Simulation summary

Crystal, Functional, Nearest surface Cu distance from adsorbate C [Å], Nearest surface Cu distance from adsorbate O [Å], Longest intra-adsorbate C-C bond length [Å], "r_max(C–O), adsorbate-internal bonds [Å]", "r_max(C–F), adsorbate-internal bonds [Å]"
adsorbed CC(O)CHC(CF₂)O on Cu(111), rev-vdW-DF2, 1.90, 1.97, 1.52, 1.29, 1.38